formula  space group  case  theory  result
AuAlTe2  P4_2/m  -  r2SCAN+rVV10 with HSE06 band edges  n type limit below conduction band 0.81 eV
Ti2Ni2AlBi  I-42d  missing Ni atom  r2SCAN with HSE06 band edges  transition level above valence band (+2/+1) 0.16 eV; transition level below conduction band (+2/+1) 0.50 eV; transition level above valence band (+1/0) 0.33 eV; transition level below conduction band (+1/0) 0.33 eV